Task: estimate the PBEsol result for polar orthorhombic HfO2 (space group Pca2₁) (+2% biaxially strained (101) film, homogeneous polarization reversal along the T-phase path) (remark: not checked against measurements).
Answer: ferroelectric switching energy barrier 60.5 meV per formula unit and spontaneous polarization P_s (half the switched charge along c) 49.2 μC cm⁻²

Q: What does r2SCAN+rVV10 give for wurtzite-type Al0.67Sc0.33N with yttrium substituted on 8.33% of the cation sites (σ = 0, Al28Sc16Y4N48 SQS (one configuration), lowest path found for P reversal of 48 f.u., no constraint on the path) (remark: not checked against measurements)?
A: The ferroelectric switching energy barrier is 62.4 meV per formula unit.